Calculated properties

formula & symmetry & functional & remark & energy of formation [eV/atom] \\
\hline
BaSrZnB$_2$O$_6$ & Cm, #8 & MACE-MPA-0 (machine-learned potential) & - & -2.64 \\
HgMn3Se3Te & P3m1 & PET-OMat-S (machine-learned potential) & not the ground state & -0.28 \\
ZrGaIn2 & I4/mmm & r²SCAN & - & -0.41 \\
ZrSn$_2$Te$_6$ & C2/m, #12 & LDA & - & -0.34 \\